Calculated properties

## monoclinic Ga₂O₃, Ag_Ga, charge +1, spin 1/2, on the Ga site with 6 O at a mean 2.00 Å, about C1 symmetry, nucleus: Ga with 6 O at 1.93 to 2.04 Å, 4.97 Å from the atom with the most spin
HSE06 results
⁶⁹Ga nuclear quadrupole coupling eQV_zz/h: 11.1 MHz
electric field gradient asymmetry parameter: 0.09
local spin population from Voronoi analysis: -0.001 electrons
s contribution to the site's PAW-sphere spin magnetisation: -0.001 electrons
N_p↑ − N_p↓ in the atom's PAW sphere: -0.001 electrons

## wurtzite GaN in P6₃mc, #186, Mn_Ga, charge +1, spin 3/2, about Cs symmetry, nucleus: Ga with 4 N at 1.93 to 2.00 Å, 3.21 Å from the atom with the most spin, mean of 2 alike
PBEsol on HSE06 geometries results
⁶⁹Ga nuclear quadrupole coupling eQV_zz/h: 15.1 MHz
local spin population from Voronoi analysis: 0.014 electrons